SevenNet-l3i5 (machine-learned potential) gives C2Si2Y3 (#139) an elastic constant C44 of 39.20 GPa, a νH of 0.293, a longitudinal sound velocity vl (polycrystalline) of 6.075 km s⁻¹, a polycrystalline shear wave velocity of 3.284 km s⁻¹ and an elastic-constant Debye temperature TD of 415.4 K. MS-B86bl predicts that AgCu2S8Ti3 (#166) has a density of states within about 0.4 eV of the Fermi energy of 0.372 states/eV per atom. r²SCAN predicts that Ti2MoRh (P4/mmm) (P4/mmm order with 67% unlike pairs) has a volume of 15.1 Å³ per atom. GGA-PBEsol gives TiVCr2N4 (Pmm2) (remark: doubtful) a distance from chromium to the furthest atom in its first coordination sphere of 2.062 angstrom.